## Ni2Cu2Al in I4/mmm, (001) in-plane biaxial strain of -1%
PET-OMat-S (machine-learned potential) results
lowest Γ-point phonon frequency excluding acoustic modes (imaginary reported as negative): 150.2 1/cm

## Ba3Ta2O8 in R-3m
HSE06 hybrid DFT results
lowest Γ-point phonon frequency excluding acoustic modes (imaginary reported as negative): -57.92 1/cm

## monoclinic Ga2Se3, (010) in-plane biaxial strain of +3%
GGA-PBEsol results
lowest Γ-point phonon frequency excluding acoustic modes (imaginary reported as negative): 50.13 1/cm

## MoRu2 in Cmcm
GGA-PBEsol results
remark: without LO-TO splitting
highest phonon wavenumber at q = 0 (without LO–TO splitting): 226 1/cm

## Cu4Zn2Sn2Se7S in P1
r2SCAN meta-GGA results
volume per atom: 22.7 Å³ per atom

## Ag2In2SeSTe2 in C2
AM05 results
remark: doubtful: it includes the strain energy of another functional's geometry
heat of formation: -0.29 eV/atom

## V2Ni2PtPd in Pmm2, (100) in-plane biaxial strain of -1.5%
CHGNet 0.3.0 (machine-learned potential) results
strain energy: 3.483 meV atom⁻¹
mean in-plane normal stress in the tension-positive convention: -2.696 GPa

## Cs2AuCl in Cmcm, (001) in-plane biaxial strain of +1.2%
HSE06 hybrid DFT results
volume per atom: 44.2 Å³ per atom

## K2SrCdNiS4 in Cm
HSE06 hybrid DFT results
magnetic moment: 0.22 μ_B/atom

## Sr2SH2 in I4/mmm
r2SCAN meta-GGA results
heat of formation: -1.31 eV/atom

## Ge5Si in P3m1, uniaxially strained by +0.8% along [0001]
GGA-PBEsol results
calculated energy gap: 0.24 eV

## SrCuAgSnSSe3 in P1
M08-SO results
calculated energy gap: 3.25 eV